Computed values

## atomic H adsorbed on Ru(10-15) precovered with 5.9 C2H5 per nm², 1.35 nm² cell
rev-vdW-DF2 results
remark: this method missed its lab check on clean surfaces; the layer rearranges into a lower form than its reference; the search may have missed a lower arrangement of the layer
formation energy w.r.t. H2 gas: -0.60 eV
change in adsorption energy relative to the clean surface (positive = weaker binding): 0.04 eV

## MoBr adsorbed on Mo(110) precovered with 23.2 B per nm², 1.12 nm² cell
rev-vdW-DF2 results
remark: this method missed its lab check on clean surfaces
ΔEf (vs. Mo(s), HBr(g), H2(g)): -3.07 eV

## interstitial chlorine in amorphous InGaZnO4, at a site where it rests at charge -1 as a chloride ion, with Cl bonded to In at 2.47 Å, In at 2.68 Å, Zn at 2.70 Å, In at 2.82 Å, Fermi level at the conduction band minimum, against ½Cl2
HISS results
remark: a learned potential made the glass; not checked against measurements; one site in one model
E_form, charge state -1: -1.12 eV

## CH3CH(CH2)CH3 adsorbed on Al-terminated Al3Ti(110)
r2SCAN+rVV10//rev-vdW-DF2 results
remark: the same calculation in rev-vdW-DF2 missed its lab check
formation energy ΔEf with respect to gaseous CH4 and H2: 2.62 eV

## Rh(C2H4) adsorbate on Rh(111)
r2SCAN+rVV10//rev-vdW-DF2 results
remark: the same calculation in rev-vdW-DF2 missed its lab check; the slab's lower magnetic state isn't used
ΔEf (vs. Rh(s), CH4(g), H2(g)): 2.42 eV

## N_O defect in a-In-Ga-Zn-O with a cation ratio of In:Ga:Zn = 10:1:1, host O site with Zn/In/Ga/In neighbours originally at 1.97/2.13/2.15/2.21 Å, EF at CB minimum, w.r.t. ½N2 and ½O2
HISS results
remark: a learned potential made the glass; not checked against measurements, and a related check on crystals missed; a single hole may be bound too weakly; one site in one model
E_form, charge state 0: 4.74 eV

## Pt(cyclo[CH2CH2CHCHCH2CHCHCH]) adsorbed on Si-terminated PtSi(011) (axes b < a < c)
optB88-vdW//rev-vdW-DF2 results
remark: the same calculation in rev-vdW-DF2 missed its lab check
ΔEf (vs. Pt(s), CH4(g), H2(g)): 6.24 eV

## adsorbed Mo(HBr)(NH2)Br on β-phase Mo2N(001) with a mixed Mo–N termination
RPBE//rev-vdW-DF2 results
remark: the same calculation in rev-vdW-DF2 missed its lab check; some starts fell apart, so it may be short-lived
formation energy ΔEf with respect to solid molybdenum and gaseous HBr, NH3 and H2: -1.30 eV

## PO adsorbed on the Co/Si-terminated CoSi(100) surface
optB88-vdW//rev-vdW-DF2 results
remark: the same calculation in rev-vdW-DF2 missed its lab check
formation energy E_f with respect to gaseous H2O, PH3 and H2: -1.20 eV

## hexagonal MoC (P-6m2, hexagonal), neutral Mo vacancy defect (Vac_Mo), element-rich limits at μi = μi(pure element) or where a vacancy formation energy reaches zero, other compounds neglected
PBEsol on r2SCAN geometries results
remark: not checked against measurements
E_f (Mo-rich): 6.28 eV
E_f (C-rich): 5.83 eV

## CH3C(CH)CH2 adsorbed on Cu(111)
optB88-vdW//rev-vdW-DF2 results
remark: the same calculation in rev-vdW-DF2 missed its lab check
formation energy ΔEf with respect to gaseous CH4 and H2: 4.26 eV

## substitutional F on the O site in amorphous In-Zn-O (In:Zn = 5:1), site-averaged, EF at the CBM, relative to ½F2 and ½O2
HSE06 (relaxed in HSE06) results
remark: a learned potential made the glass; not checked against measurements; some sites trap no further electrons
E_form, charge state +1: -1.63 eV

## Al(CH3CH(CH2)CH3)2 adsorbed on Al/Ni-terminated NiAl(110)
r2SCAN+rVV10//rev-vdW-DF2 results
remark: the same calculation in rev-vdW-DF2 missed its lab check
ΔEf (vs. Al(s), CH4(g), H2(g)): 4.22 eV

## N_O defect in a-In-Ga-Zn-O with a cation ratio of In:Ga:Zn = 3:1:1, Fermi level at the conduction band edge, reference states ½N2 and ½O2, oxygen site with original nearest neighbors Zn (1.91 Å) and In (2.02, 2.03 Å)
HISS results
remark: a learned potential made the glass; not checked against measurements, and a related check on crystals missed; one site in one model
E_form, charge state +1: 5.59 eV
E_form, charge state -1: 3.91 eV

## Al(acac)I adsorbed on Al/Rh-terminated RhAl(110), acac: acetylacetonate
RPBE//rev-vdW-DF2 results
remark: the same calculation in rev-vdW-DF2 missed its lab check; a pose with a barely broken bond is lower; some starts fell apart, so it may be short-lived
E_f [Al(s)/CH4(g)/H2O(g)/HI(g)/H2(g) references]: 2.56 eV

## V_O near the SiO2/Si0.75Ge0.25(001) interface, Si0.75Ge0.25 strained to Si, a-SiO2, distance to interface 2: 4.5 Å, site coordination: 2 Si, EF = E_VBM(Si0.75Ge0.25), reference: O2 molecule
hybrid DFT (HSE06) results
remark: one site in one model; not checked against measurements
E_form(q = +1): 7.89 eV
E_form(q = 0): 5.76 eV